Q: What does r2SCAN+rVV10 give for a neutral selenium vacancy (site 5 of 6) in Ga8TeSe6S (No. 156) (48-atom supercell, referenced to the pure elements)?
A: The defect formation energy is 3.23 eV.

Task: estimate the GGA-PBEsol result for cobalt zinc carbide (Co3ZnC) (No. 166).
Answer: density of states within about 0.4 eV of the Fermi energy 0.976 states/eV per atom, DOS spin polarization near EF -28.31 % and maximum site-projected spin moment 0.366 Bohr magnetons